Simulation summary

1. Pt2CdGa in P4/mmm: HSE06 atomic volume 16 A^3/atom
2. orthorhombic Nb6MoW2Pt3 in Immm: PET-OMat-S (machine-learned potential) atomic volume 17 A^3/atom